Calculated properties

At the HSE06 level, a near-interface indium vacancy at the Al2O3/In0.5Ga0.5As(001) interface with cation termination (6.4 Å into the In0.5Ga0.5As from interface 2, the lower cation-terminated (001) face of In0.5Ga0.5As against Al2O3, at a site bonded to 4 As) (remark: one site in one model; the defect moves or rebonds away from this site) shows a net spin moment (charge state +3) of 0.00 μB and a shortest distance across the vacancy, As-As (charge state +3) of 2.47 Å.
At the HSE06 level, a Si dangling bond (backed by three O) with Al in place of the Si near the interface of SiO2 on Si0.75Ge0.25(001) strained to Si (at a depth of 3.6 Å in amorphous SiO2 from interface 2) (remark: one site in one model) shows a net spin moment (charge state 0) of 0.00 μB, a length of the Al atom's shortest bond, to O (charge state 0) of 1.666 Å and an intrinsic atomic orbital (IAO) charge of the Al atom (charge state 0) of 1.52 e.
According to HSE06, interstitial O near the interface of SiO2 on the polar faces of Al0.25Ga0.75N (5.1 Å into the Al0.25Ga0.75N from interface 2, the N face, (000-1), of Al0.25Ga0.75N against SiO2, bonded to 2 Al + 2 Ga at charge +2, bonded to 3 Al at charge -2) (remark: one site in one model; the defect moves or rebonds away from this site) has a net spin moment (charge state +1) of 1 μB, a length of the O atom's shortest bond, to Al (charge state +1) of 1.883 Å, an intrinsic atomic orbital (IAO) charge of the O atom (charge state +1) of -0.77 e and a largest Hirshfeld spin of one atom, on N (charge state +1) of 0.49 μB.
At the HSE06 level, C on Si's site near the interface of SiO2 on the polar faces of 4H-SiC (model 3) (1.7 Å into the amorphous SiO2 from interface 1, the Si face, (0001), of 4H-SiC against SiO2, at a site bonded to 4 O) (remark: one site in one model) shows a net spin moment (charge state -1) of 1 μB, a length of the C atom's shortest bond, to O (charge state -1) of 1.348 Å, an intrinsic atomic orbital (IAO) charge of the C atom (charge state -1) of 0.51 e and a largest Hirshfeld spin of one atom, on C (charge state -1) of 0.56 μB.
According to HSE06, free-standing phosphorene monolayer with Ni at one P site (remark: the spin is unsure; such sites, shapes and spins missed their lab check) has a net spin moment (charge -1) of 2 μB.
According to HSE06, V_Ga + H near the Si3N4/Al0.25Ga0.75N interface (polar faces) (site in Al0.25Ga0.75N, distance to interface 1 = 3.2 Å, Al0.25Ga0.75N(0001) metal face next to Si3N4) (remark: one site in one model; the defect moves or rebonds away from this site) has a net spin moment (charge state +4) of 0.00 μB, a length of the H atom's shortest bond, to N (charge state +4) of 1.016 Å and an intrinsic atomic orbital (IAO) charge of the H atom (charge state +4) of 0.28 e.
According to HSE06, missing O atom near the interface of amorphous Y2O3 with amorphous SiO2 (at a depth of 5.3 Å in amorphous Y2O3 from interface 1, 3-fold coordinated by Y) (remark: one site in one model) has a net spin moment (charge state +1) of 1 μB, a shortest distance across the vacancy, Y-Y (charge state +1) of 3.59 Å and a largest Hirshfeld spin of one atom, on Y (charge state +1) of 0.26 μB.
At the r2SCAN level, an extra gallium atom in amorphous SiOₓ where x = 1.75 (charge state +1, ground-state site in each structural model, averaged over models) (remark: the glass is a bond-switching model) shows a net spin moment of 0.0 μB.